a 3-atom Ta cluster on bare rutile TiO2(110), lowest flat-lying form
functional: r²SCAN+rVV10
remark: depends on the slab's thickness
r<sub>min</sub>(Ta-Ta) within the cluster: 2.64 Å
shortest interatomic distance to O in the surface: 1.87 Å
net Bader charge of the cluster: 3.68 e
total Hirshfeld spin moment of the cluster: 0.9 μ_B
adhesion energy from a single-point free-cluster reference at the supported geometry (positive if bound): 13.17 eV